Calculated properties

Substitutional N on the Si site at the C core of the basal 30° Shockley partial dislocation in SiC in P63mc (4H polytype, Burgers vector 1/3⟨1-100⟩, line along ⟨11-20⟩, glide plane (0001), core structure: glide set, with its core atoms paired along the line, one defect per 12.3 Å of line) was studied in HSE06 on r2SCAN geometries (remark: the same calculation in r2SCAN missed its lab check in Si), where its E_b to the dislocation (E_b > 0 attractive), E_F at midgap, q_core = 0, q_bulk = +1 equals 1.57 eV, its binding energy to the dislocation in charge state +1 (positive = attractive) equals 0.93 eV, its binding energy to the dislocation in charge state 0 (positive = attractive) equals 1.84 eV and its binding energy to the dislocation in charge state -1 (positive = attractive) equals 1.92 eV.
Within HSE06 on r2SCAN geometries, Ga_P at the P core of the 90° Shockley partial dislocation in InP in F-43m (Burgers vector 1/6⟨112⟩, line along ⟨110⟩, glide plane (111), core structure: glide set, with the double-period reconstruction, one defect per 16.7 Å of line) (remark: the same calculation in r2SCAN missed its lab check in Si) is found to have a defect–dislocation binding energy at E_F = E_V + 0.55 eV, positive for attraction of 1.91 eV and a defect–dislocation binding energy at E_F = E_V + 1.35 eV, positive for attraction of 2.06 eV.